Within ωB97X-D3(BJ), the vapor-phase conversion of Ga(C2H5)3 and NH2 into Ga(CH3CH)(C2H5)2 and NH3 by an abstraction mechanism is found to have a partial atomic charge (Hirshfeld) on Ga in product 1 of 0.46 e, a r_N–H (new bond in product 2) of 1.01 angstrom, a N-H Mayer BO (bond formed, product 2) of 1.00 and a charge on the nitrogen centre in the second product by Hirshfeld partitioning of -0.33 e.